{"compound": "(101)-oriented alpha-cristobalite SiO2 with 4.9 Q3 Si-OH surface sites per nm²", "system": "band of the symmetric N-H stretch of NH2 bonded to Hf (one mode per cell) at the reacting site after the step O-HfBr3* + NH3 → O-HfBr2(NH2)* + HBr (earlier: HfBr4 binds at O-H and loses Br as HBr), 1.6 nm² supercell", "method": "rev-vdW-DF2", "remark": "the product may have lower forms", "average length of the bonds undergoing the stretching vibration [angstrom]": 1.024}